First-principles data

We ran r2SCAN on hydrogen interstitial near the heterointerface of an amorphous ZrO₂ film on amorphous Al₂O₃ (d = 1.4 Å from interface 2 into a-Al₂O₃, bonding: 1 O (q = +1), 1 Zr (q = -1)) (remark: one site in one model; one charge is only metastable; includes a wider rearrangement of the stack; the H stays a proton, with its electrons on the stack's own atoms; its depth differs with its charge; the same calculation in HSE06 missed its lab check) and found that its transition level above valence band of amorphous ZrO2 (+1/0) is 4.09 eV. We ran HISS on an O vacancy near the interface of amorphous ZrO2 on amorphous SiO2 (4.0 Å into the amorphous ZrO2 from interface 2, at a site bonded to 3 Zr) (remark: one site in one model; a nearby site is lower; a lower state of another sort isn't counted; a lower structure may be missing; the same calculation in HSE06 missed its lab check) and found that its transition level above valence band of amorphous ZrO2 (+2/+1) is 3.51 eV.